Simulation summary

When a substitutional B impurity at the C site (B_C) (next to 2 Nb, 3 Ta and 1 Ti) in triclinic TiNb2Ta3C6 [#2] (on 1 of 12 sublattice sites) is calculated with r²SCAN, the energy of substitution is 0.28 eV. We ran HSE06 on a substitutional Al impurity at the Fe site (Al_Fe) in cubic Co4FeZr [#216] (on 1 of 4 sublattice sites) (remark: doubtful: it includes the strain energy of another functional's geometry) and found that its energy of substitution is -0.70 eV.